* CoPt$_{2}$(001) slab [Cmcm], 7.6 Å film: DFT (PBEsol) mean distance to the nearest neighbour 2.573 Å, distance between the film's outermost nuclei 5.718 Å, shortest distance between two atoms 2.478 Å
* Ta$_{5}$Mo$_{4}$Ni(101) slab [P4/mmm], 9.4 Å film: r2SCAN meta-GGA mean distance to the nearest neighbour 2.628 Å, distance between the film's outermost nuclei 8.445 Å, shortest distance between two atoms 2.534 Å
* SnTeS$_{4}$ [C2/m], sheet, 3 layers: HSE06+D3 mean distance to the nearest neighbour 2.579 Å, height between the outermost atoms 15.33 Å, mean spacing of the layers 6.161 Å
* MgS$_{2}$(001) slab [Pa$\bar{3}$], 9.1 Å film: HSE06 hybrid DFT mean distance to the nearest neighbour 2.228 Å, distance between the film's outermost nuclei 7.452 Å, shortest distance between two atoms 2.067 Å
* Y$_{3}$Au$_{2}$Zn, (110) film, about 13 Å thick, with Li for the outermost Au: DFT (PBEsol) mean distance to the nearest neighbour 2.982 Å, height between the outermost atoms 10.60 Å, distance from a replaced site to the nearest atom of the rest of the film 3.132 Å
* LiVTiSe$_{4}$(010) slab [Cm], 6.9 Å film: DFT (PBEsol) mean distance to the nearest neighbour 2.407 Å, distance between the film's outermost nuclei 6.034 Å, shortest distance between two atoms 2.301 Å
* CaAg$_{2}$Ga(11$\bar{2}$0) slab [R$\bar{3}$m], 11.3 Å film: r2SCAN meta-GGA mean distance to the nearest neighbour 2.765 Å, distance between the film's outermost nuclei 9.059 Å, shortest distance between two atoms 2.651 Å
* Ca$_{3}$FeN$_{3}$(001) slab [Cmcm], 9.9 Å film: DFT (PBEsol) mean distance to the nearest neighbour 2.009 Å, distance between the film's outermost nuclei 7.462 Å, shortest distance between two atoms 1.738 Å
* NbSe$_{2}$Cl$_{2}$ [P$\bar{1}$], sheet, 2 layers: HSE06+D3 mean distance to the nearest neighbour 2.457 Å, height between the outermost atoms 11.05 Å, mean spacing of the layers 6.714 Å
* C14 YRu$_{2}$(10$\bar{1}$0) slab, 13.5 Å film: r2SCAN meta-GGA mean distance to the nearest neighbour 2.677 Å, distance between the film's outermost nuclei 12.32 Å, shortest distance between two atoms 2.413 Å
* Mg$_{2}$AgGaS$_{4}$(100) slab [I$\bar{4}$2m], 11.4 Å film: r2SCAN meta-GGA mean distance to the nearest neighbour 2.312 Å, distance between the film's outermost nuclei 11.67 Å, shortest distance between two atoms 2.189 Å
* Ti5WMn4 [P4/mmm], (110) surface, 6.3 Å film: DFT (PBEsol) mean distance to the nearest neighbour 2.520 Å, distance between the film's outermost nuclei 4.336 Å, shortest distance between two atoms 2.447 Å
* Mg$_{2}$InN(11$\bar{2}$0) slab [R$\bar{3}$m], 4.8 Å film: r2SCAN meta-GGA mean distance to the nearest neighbour 2.322 Å, distance between the film's outermost nuclei 3.394 Å, shortest distance between two atoms 1.983 Å
* Ti$_{5}$In$_{2}$Sn(100) slab [I4/mmm], 8.3 Å film: r2SCAN meta-GGA mean distance to the nearest neighbour 2.857 Å, distance between the film's outermost nuclei 6.637 Å, shortest distance between two atoms 2.777 Å
* Sr2CaMg3 [P4/mmm], (110) surface, 11.5 Å film: r2SCAN meta-GGA mean distance to the nearest neighbour 3.411 Å, distance between the film's outermost nuclei 9.097 Å, shortest distance between two atoms 3.328 Å
* HgGeSe [P21/m], (010) surface, 4.0 Å film: DFT (PBEsol) mean distance to the nearest neighbour 2.687 Å, distance between the film's outermost nuclei 2.191 Å, shortest distance between two atoms 2.578 Å